transition state of the gas-phase protolysis Mo(N(CH3)2)4 + (CH3)2NNH2 → Mo(CH3N(CH3)NH)(N(CH3)2)3 + HN(CH3)2, singlet-state reaction by ωB97X-D3(BJ) => magnitude of the imaginary frequency 1167 cm-1, total Hirshfeld charge on the first reactant's atoms 0.13 e
near-interface dangling-bond defect on a Si atom bonded to three O atoms, in SiO2 on (001) silicon (model 2), 2.6 Å into the amorphous SiO2 from interface 1, total charge 0, reaction: Si• + NH3 → Si-NH2 + H by r²SCAN + harmonic transition-state theory (remark: one path at one site in one model; the bonds that change differ from those named; the released atom ends up bonded, not free; only one step of a longer route, starting from an intermediate; only H's modes are counted; no tunnelling; not checked against measurements) => kinetic isotope effect on the reverse rate, hydrogen over deuterium (at 125 °C) 2.3, kinetic isotope effect on the reverse rate, hydrogen over deuterium (at 400 °C) 2.1
hafnium oxide (HfO2), primary knock-on hafnium atom, monoclinic (baddeleyite), β = 99° with a < b < c, 7-coordinated by O, N = 192, T = 0 K, recoil direction d = [0.39 -0.19 -1], 57° from the direction to a bonded neighbour, 1.2 Å miss distance from the O atom 3.5 Å ahead, one trajectory, recoil energy 42.8 eV by r²SCAN molecular dynamics (remark: may be off, as a trajectory didn't conserve energy well) => potential energy over the perfect crystal's (at 9.58 fs) 3.30 eV, potential energy over the perfect crystal's (at 12.94 fs) 4.50 eV, potential energy over the perfect crystal's (at 18.12 fs) 5.44 eV, potential energy over the perfect crystal's (at 27.06 fs) 6.20 eV, potential energy over the perfect crystal's (at 41.68 fs) 13.86 eV, potential energy over the perfect crystal's (at 60.88 fs) 25.12 eV
O-site-doped In2O3 (Ia-3) with [H]/([H] + [O]) = 1.04% (4.8×10²⁰ cm⁻³), neutral dopants on a regular lattice, r2SCAN cell of the dopant-free crystal, SOC off by r²SCAN (remark: not checked against measurements) => band velocity relative to the undoped band's (corrected for the array's band folding, at the Fermi surface) 0.95, spectral weight kept by the unfolded band (at the Fermi surface) 95 %, share of the band on H (at the Fermi surface) 0.5 %, share of the band on the replaced atom before doping (at the Fermi surface) 0.4 %
reaction AlH3(N(CH3)3)* → AlH2(N(CH3)3)* + H* on Ru(0001) precovered with 1.3 hfac per nm², 1.59 nm² cell, hfac: hexafluoroacetylacetonate by r²SCAN+rVV10//rev-vdW-DF2 (remark: the same calculation in rev-vdW-DF2 missed its lab check on clean surfaces' barriers) => energy of the transition state relative to the gas-phase reactant -5.00 eV
V at the Mo(110)/TiN(111) coincidence interface with Ti-terminated TiN, 1 solute per 0.98 nm², 14:13 surface unit cell match, twist angle 0.8°, TiN strain 0.2% and -2.7% by GGA-PBEsol (remark: the same calculation in r2SCAN missed its lab check; an idealized interface, with no sites tried inside the TiN) => Rice-Wang change in the work of separation per solute atom (negative if embrittling) (solute on the TiN fracture surface) 1.68 eV
ditantalum nitride (Ta2N) [#162], Os dopant on a Ta site (OsTa), chemical potentials bounded by the elemental phases or spontaneous vacancy formation, competing compounds not considered by PBEsol on r²SCAN geometries (remark: not checked against measurements) => solution energy (Ta-rich, Os from bulk Os) 2.83 eV, solution energy (N-rich, Os from bulk Os) 1.24 eV
bare Ge(100), with buckled dimers (p(2×2)), N atom (bonded to 2 C and Ti, and to Ge of the surface; one of 2 alike) of intact adsorbed Ti(NMe2)4, coverage 0.78 per nm² by r²SCAN on r²SCAN+rVV10 geometries => Bader charge of N (ground state) -1.27 e, Bader charge of N (with the core hole, counting its charge) -1.21 e, adsorbate's gain of Bader electrons with the core hole (which overstates the charge transfer) 0.34, range of the initial-state N 1s shifts over the like atoms (highest less lowest) 0.12 eV